Computed values

1. amorphous SiBCN with 8 at.% H (Si28B24N54C8H10 model), one Kr atom, most stable site in a single supercell, center 2.92 Å from the nearest unperturbed host atom, shortest guest–host distance d(Kr–H) = 2.93 Å: PBE0-D3(BJ) on r2SCAN+rVV10 geometries (remark: not checked against measurements; the glass is a bond-switching model) binding energy of the dissolved species in the host (free gas as zero, negative if bound) -0.42 eV
2. Si32P4O74 model of phosphosilicate glass with one phosphorus atom per eight silicon atoms, reaction P-O + H2 → P-H + H-O of one molecule with one P-O bond, one site chosen for a low-lying TS, bond length 1.58 Å, attacked P neighbors: 4 O, leaving O neighbors: 1 P + 1 Si, P–O–Si angle: 143°: r2SCAN on r2SCAN+rVV10 geometries (remark: not checked against measurements; the glass is a bond-switching model) reactant complex energy with respect to the isolated molecule and the empty glass 0.07 eV
3. Cu in Fm-3m, uniaxial deformation normal to the (111) planes, Poisson effect suppressed: r²SCAN (remark: past the first instability in r2SCAN) normal stress σ along the in-plane [1-10] direction at the highest point of the stress-strain curve (σ > 0 in tension) 9.51 GPa, in-plane normal stress σ ⊥ [1-10] at σ_max (+ for tension) 9.51 GPa, minimum Cu–Cu distance at maximum stress among atoms that are neighbors in the unstrained crystal 2.53 Å, d_max(Cu–Cu) at peak stress over the neighbour pairs of the undeformed lattice 2.89 Å
4. Si(001)-2×1 with adsorbed H on all spectator sites, band of the Si-Si stretch of SiH2 bonded to two Si (mixed with the Si-Si stretch of SiH3 bonded to Si; motion of the slab's own bonds; one mode per cell) at the reacting site after the step Si2H6(g) → Si2H5* + H* (at the two atoms of one dimer (bare Si and bare Si)), slab model with a cell area of 2.4 nm²: rev-vdW-DF2 (remark: the product may have lower forms) d_avg of the bonds involved in the stretching mode 2.361 Å